Calculated properties

## solid La(C5HMe4)3 (C5HMe4 has SMILES Cc1c(C)c(C)[cH-]c1C), molecular crystal, space group R-3, 2 formula units per primitive cell, hypothetical packing copied from the Ce analogue
rev-vdW-DF2 results
mean La-C bond length: 2.844 Å
shortest intermolecular C-H contact: 2.66 Å
shortest intermolecular H-H contact: 2.27 Å
shortest intermolecular C-C contact: 3.58 Å